Calculated properties

PBEsol predicts that Ta₂CoNi₄ (C2/m, monoclinic) has a bulk modulus of 245 GPa.

r2SCAN predicts that Li₂MgNb₄O₈ (P2/m, monoclinic) has a bulk modulus of 171 GPa.

Experiment gives Sb (R-3m) a bulk modulus of 40.43 GPa (298 K, isothermal). r2SCAN+rVV10 predicts that rhombohedral Sb has a bulk modulus of 40 GPa.

LDA gives ErHg2Cd (Fm-3m) a bulk modulus of 92 GPa.

r2SCAN predicts that Sc2Nb4C3N3 (P-3m1) has a bulk modulus of 275 GPa.

r2SCAN gives HgZnSi₂As₄ (I4̄2m, tetragonal) a bulk modulus of 71 GPa.

r2SCAN+rVV10 gives CsTl₃Sn₄S₆ (P1̄, triclinic) a bulk modulus of 19 GPa.

r2SCAN predicts that Mg₃N₂ (Pbcn, orthorhombic) has a bulk modulus of 125 GPa.